AM05 predicts that AlB3As4 in #160 (at 10 GPa) has a N(E) within ~0.2 eV of EF of 0.134 states/eV per atom.

OFR2 gives Ti3C2N in #164 (on the lattice of Zr3C2N) a N(E) within ~0.2 eV of EF of 0.308 states/eV per atom.

MN12-L gives Cu (+0.5% biaxial strain in the (110) plane) a N(E) within ~0.2 eV of EF of 0.285 states/eV per atom and a Fermi velocity averaged over the Fermi surface of 11.46 10⁵ m/s.

r²SCAN-L gives TiAl2Si2 in #164 (on the lattice of ScAl2Si2) a N(E) within ~0.2 eV of EF of 0.534 states/eV per atom.

MS-PBEl predicts that TaSi2 in #63 (on the lattice of ZrSi2) has a N(E) within ~0.2 eV of EF of 0.441 states/eV per atom.

r²SCAN+D3(BJ) predicts that BaIr in #166 (at 2 GPa) has a N(E) within ~0.2 eV of EF of 0.673 states/eV per atom, a Fermi velocity averaged over the Fermi surface of 3.133 10⁵ m/s and a max. atomic spin moment ms of 0.540 μB.

TASK predicts that ordered Ga1.5Al0.5AsN in #35 has a N(E) within ~0.2 eV of EF of 0.053 states/eV per atom.

LDA gives BaSnTe in #187 (remark: doubtful: it relaxed to a cell whose proportions differ from the given one's by over 8%) a N(E) within ~0.2 eV of EF of 0.512 states/eV per atom and a Fermi velocity averaged over the Fermi surface of 6.471 10⁵ m/s.